First-principles data

Formula, Space group, Functional, Result, experiment
Ta2Ag3W3, "R-3m, rhombohedral", r2SCAN, computed band gap 0.0 eV, -
rock-salt HfN, "Fm-3m, cubic", PBE, formation energy -1.8 eV/atom, formation enthalpy = -1.9132 eV/atom (298.15 K)